Simulation summary

compound  space group  system  theory  result
rhombohedral NaTlS2 (sodium thallium sulfide)  R-3m  temp. 300 K  DFT (r2SCAN)  lattice thermal conductivity (a) 1.6 W/(m K); lattice thermal conductivity (b) 1.6 W/(m K); lattice thermal conductivity (c) 0.96 W/(m K)
trigonal Cu2ScGaO4 (copper scandium gallium oxide)  P-3m1  temp. 600 K  DFT (r2SCAN)  lattice thermal conductivity 7.5 W/(m K); isotopically pure lattice thermal conductivity 7.6 W/(m K); lattice thermal conductivity in 100 nm grains 5.5 W/(m K); lattice thermal diffusivity 2.3 mm²/s; isochoric heat capacity 3.27 MJ/(m³ K); heat capacity weighted anharmonic linewidth percent of frequency 5.1
tetragonal ordered Ba0.2Sr0.8Te  I4/mmm  temp. 300 K  r²SCAN+rVV10  lattice thermal conductivity 7.0 W/(m K); isotopically pure lattice thermal conductivity 7.1 W/(m K); lattice thermal conductivity in 100 nm grains 4.7 W/(m K); lattice thermal diffusivity 6.6 mm²/s; isochoric heat capacity 1.06 MJ/(m³ K); heat capacity weighted anharmonic linewidth percent of frequency 0.96
monoclinic Al2S3 (aluminum sulfide)  Cc  temp. 300 K  DFT (r2SCAN)  lattice thermal conductivity (a) 9.9 W/(m K); lattice thermal conductivity (b) 7.6 W/(m K); lattice thermal conductivity (c) 13 W/(m K)